bilayer of GaSe-type Ga2SSe (Se-Ga-Ga-S from the bottom) on H-MoTe2 in AbA BccB stacking, bottom-up stacking notation, uppercase anions, strained into a commensurate 1×1 cell; rev-vdW-DF2 with spin-orbit coupling (remark: not checked against measurements); valence band maximum relative to the vacuum above (at K) -5.322 eV; share of the valence band maximum on layer 1 from the bottom 100 %; share of the valence band maximum on layer 2 from the bottom 0.00 %; conduction band minimum relative to the vacuum above (at K) -4.477 eV; share of the conduction band minimum on layer 1 from the bottom 100 %; share of the conduction band minimum on layer 2 from the bottom 0.00 %
antiparallel bilayer of MoS2 in AbA BaB stacking, atomic planes listed from the bottom, A/B/C for anions and a/b/c for cations; HSE06 on r²SCAN+rVV10 geometries (remark: not checked against measurements); valence band maximum relative to the vacuum above (at Γ) -5.973 eV; share of the valence band maximum on layer 1 from the bottom 50 %; share of the valence band maximum on layer 2 from the bottom 50 %; conduction band minimum relative to the vacuum above (at K) -4.216 eV; share of the conduction band minimum on layer 1 from the bottom 50 %; share of the conduction band minimum on layer 2 from the bottom 50 %